Calculated properties

formula & system & theory & ionization potential [eV] \\
\hline
Si3H & 2D sheet & WC & 4.8 \\